Simulation summary

When the rutile polymorph of TiO2 ((111) film at +2% biaxial strain, space group C2, the ideal rutile cell's axes a ≤ b, single domain at 0 K and fixed strain) is calculated with PBEsol (remark: the same calculation in r2SCAN+rVV10 missed its lab check; functionals give different space groups; undoped rutile TiO2 comes out much too soft), the average total (electronic + ionic) dielectric constant is 334, the out-of-plane static κ is 258, the static εr (E ∥ a) is 191, the zero-frequency dielectric constant for E ∥ b is 191 and the static dielectric constant along c is 620.
When CaZrO3 perovskite ((110)-oriented film under +2% biaxial strain, Pnma phase, pseudocubic axes with a ≤ b, single domain, constant strain, T = 0 K) is calculated with LDA (remark: not checked against measurements), the average total (electronic + ionic) dielectric constant is 47.6, the out-of-plane static κ is 29.5, the static εr (E ∥ a) is 28.8, the zero-frequency dielectric constant for E ∥ b is 28.8 and the static dielectric constant along c is 85.1.
We ran r2SCAN+rVV10 on charge-compensated Y-doped tetragonal ZrO2 (P42/nmc) with Y on 18.8% of cation sites and vacancies on 4.69% of O sites (cell and ions relaxed to zero stress, single Zr26Y6O61 SQS cell) (remark: this method missed its lab check; nearer to cubic than to tetragonal) and found that its mean static dielectric constant at fixed strain is 32.5, its ε_min^S (static, smallest principal value) is 30.2, its ε2^S (static, ε1^S ≤ ε2^S ≤ ε3^S, principal values) is 33.4 and its highest principal static relative permittivity at constant strain is 33.9.
We ran r2SCAN on tetragonal (P42/nmc) Hf0.5Zr0.5O2 with Sr on 3.12% of the cation sites and compensating vacancies on 1.56% of the O sites (clamped to the polar phase's (111) plane at -3% biaxial strain, in its own lowest orientation, one quasi-random Zr16Hf15SrO63 cell) (remark: the same calculation in r2SCAN+rVV10 missed its lab check; the tetragonal cell is distorted, and is tetragonal only on average) and found that its mean static dielectric constant at fixed strain is 23.4, its static permittivity normal to the film at fixed strain, with its fourfold axis at about 55° to the film's normal is 21.1, its ε_min^S (static, smallest principal value) is 17.7, its ε2^S (static, ε1^S ≤ ε2^S ≤ ε3^S, principal values) is 24.4 and its highest principal static relative permittivity at constant strain is 28.1.